{"compound": "Pt grain-boundary diffusion in fcc Ir along the Σ5 (210)[001] symmetric tilt boundary", "method": "DFT (PBEsol)", "remark": "the same calculation in r2SCAN missed its lab check", "E_segr vs the solute in its ground-state site in bulk Ir (<0 = bound) [eV]": -0.47}
{"compound": "O diffusion along the coincidence interface of Ir(111) with N-terminated wurtzite AlN(000-1)", "system": "matched at 4:3 surface cells, rotated by 30°, AlN strained by 1% and 1%", "method": "DFT (r2SCAN)", "remark": "this method missed its lab check; an idealized interface; metastable, as the host can rebuild around the defect", "E_segr vs the solute in its ground-state site in bulk Ir (<0 = bound) [eV]": -2.17}
{"compound": "O migration along the Ti-terminated Ir(111)/TiN(111) coincidence interface", "system": "matched at 16:13 surface cells, rotated by 13.9°, TiN strained by 0.8% and 0.8%", "method": "DFT (r2SCAN)", "remark": "this method missed its lab check; an idealized interface; metastable, as the host can rebuild around the defect", "E_segr vs the solute in its ground-state site in bulk Ir (<0 = bound) [eV]": -3.21}
{"compound": "B interfacial diffusion along the coincidence boundary between Ir(111) and 3C-SiC(111) terminated by Si", "system": "matched at 4:3 surface cells, rotated by 30°, SiC strained by 1.9% and 1.9%", "method": "DFT (PBEsol)", "remark": "the same calculation in r2SCAN missed its lab check; an idealized interface", "E_segr vs the solute in its ground-state site in bulk Ir (<0 = bound) [eV]": -1.28}